compound	symmetry	case	theory	¹⁴N nuclear quadrupole coupling constant [MHz]	Voronoi spin population of the atom [electrons]
wurtzite AlN	P63mc	Ca on Al's site next to Ge on Al's site, charge +1, spin 1/2, about C1 symmetry, nucleus: N with 4 Al at 1.86 to 1.91 Å, 2.79 Å from the atom with the most spin	r2SCAN on HSE06 geometries	0.13	0.061